Calculations on Au₄CoRu₄ [I4/mmm] with HSEsol (remark: doubtful) yield a mixing enthalpy with respect to I4/mmm Ru₄Au₅ and I4/mmm Ru₄Co₅ of -62.18 meV/atom.
With DFT (r2SCAN), we obtain for Au₂Co₃Ru₄ [Fmm2] (remark: not the ground state; doubtful: it includes the strain energy of another functional's geometry) a mixing enthalpy with respect to I4/mmm Ru₄Au₅ and I4/mmm Ru₄Co₅ of 10.61 meV/atom.